DFT results

When MgLa₂GeO₆ (R-3, no. 148) is calculated with SOGGA11-X, the theoretical largest eigenvalue gap in the neighborhood of the Fermi level is 8.441 eV and the theoretical energy gap between occupied and unoccupied states is 8.441 eV.